compound & symmetry & case & method & remark & result \\
\hline
low-density a-InGaZnO$_{4}$ model with ρ = 5.53 g·cm⁻³ & - & O atom (bonded to 1 In and 2 Ga; 2.57 Å from the defect) at interstitial H (charge -1; as a hydroxyl; nearest metals Ga at 2.4 Å, In at 2.6 Å, In at 2.7 Å, Ga at 2.7 Å and Ga at 2.9 Å) & HSE06 on r²SCAN geometries & such values missed their lab check; a learned potential made the glass; metals trap two of the electrons, and in HSE06 such forms are almost never as stable as charge +1 & ¹⁷O quadrupole coupling constant (C_Q) 5.17 MHz \\
hydroxylated α-cristobalite SiO$_{2}$(101) (single silanols, 4.9 OH/nm²) & - & band of the O-H stretch of OH bonded to Si (3 modes per cell) at the reacting site after the step Hf-O-H* + ZrCl4 → Hf-O-ZrCl3* + HCl (earlier: HfCl4 binds at O-H and loses Cl as HCl, then H2O replaces the grafted group's Cl with OH, releasing HCl (three times)), 1.6 nm² cell & DFT (PBEsol) & not checked against measurements; the product may have lower forms; rough, from few k-points & in-plane IR intensity per cell (x + y) 850 km/mol \\
zinc-blende gallium(III) arsenide & F$\bar{4}$3m & Mg in an interstitial position, charge +2, no free-carrier scattering, 1e20 defects/cm³ & r²SCAN + T-matrix and Boltzmann transport & this method missed its lab check on dopants that give free carriers; the defect's scattering is probably a little low & lattice thermal conductivity at 300 K with defect scattering from force-constant changes only (defect mass neglected) 30.6 W/m-K \\
an isolated pair of neutral C and Pd atoms & - & lowest electronic state found, relative to the separate atoms & scalar-relativistic LDA & not checked against measurements & pair potential V(r) at r = 0.15 Å 9080.5 eV; pair potential V(r) at r = 0.2 Å 5351.3 eV; pair potential V(r) at r = 0.25 Å 3370.7 eV; pair potential V(r) at r = 0.3 Å 2204.8 eV; pair potential V(r) at r = 0.35 Å 1496.5 eV; pair potential V(r) at r = 0.4 Å 1053.6 eV \\
fully strained (unrelaxed in-plane) epitaxial Os layer on Pt(110) & - & - & DFT (PBEsol) & the same calculation in r2SCAN+rVV10 missed its lab check on wetting & energy cost per film atom of growing monolayer 1 from strain-free bulk metal (negative when wetting is favoured) 1.22 eV; layer 2 addition energy per atom, relative to the equilibrium bulk metal 0.08 eV; layer 3 addition energy per atom, relative to the equilibrium bulk metal 0.21 eV; change in surface free energy from the first ML at 0 K, with the metal chemical potential set to the bulk metal 1.80 J m-2; per-atom atomization energy of the first adsorbed monolayer, to free atoms and the bare substrate 8.24 eV; burial energy per atom of the first monolayer, below the substrate's top layer -0.72 eV \\
adsorbed H atom on Si-precovered Mo(321), Si precoverage 16.2 × 10¹⁴ cm⁻² & - & 1.11 nm² cell & rev-vdW-DF2 & - & q$_{ads}$ (Bader) -0.61 e; Δφ on adsorption -0.09 eV; maximum harmonic vibrational wavenumber of the adsorbate 2041 cm-1 \\
Al(acac) adsorbed on Ru(0001) & - & acac: acetylacetonate & rev-vdW-DF2 & - & shortest Al–Ru bond length between adsorbate and surface 2.48 angstrom; shortest C–Ru bond length between adsorbate and surface 2.23 angstrom; shortest O–Ru bond length between adsorbate and surface 2.15 angstrom; longest C-C bond length in the adsorbate 1.51 angstrom; longest Al-O bond length in the adsorbate 1.84 angstrom; longest C-O bond length in the adsorbate 1.44 angstrom \\
amorphous 3:1:2 indium-gallium-zinc oxide & - & O atom (bonded to 2 In and 1 Zn; 3.46 Å from the defect) at interstitial H (charge -1; as a hydroxyl; nearest metals Zn at 2.2 Å, In at 2.4 Å, In at 2.6 Å, In at 2.7 Å and Ga at 3.0 Å) & r2SCAN meta-GGA & not checked against measurements; a learned potential made the glass; metals trap two of the electrons, and in HSE06 such forms are almost never as stable as charge +1; without the cell's charged background, about 0.2 eV higher per unit of positive charge; with the core hole its sign may differ & initial-state oxygen 1s core-electron binding energy minus its mean value in the film without defects -0.42 eV; defect-induced initial-state shift in the O 1s binding energy of the same atom -0.06 eV \\